Simulation summary

crystal	symmetry	system	functional	remark	magnetic moment per atom [Bohr magnetons per atom]
ScTiCo4Al2	P4/mmm	-	r2SCAN+SOC	-	0.13
Mg4Mn4Si3Ge	I4mm	+1% uniaxial strain along [110]	HSE06	not the ground state	1.36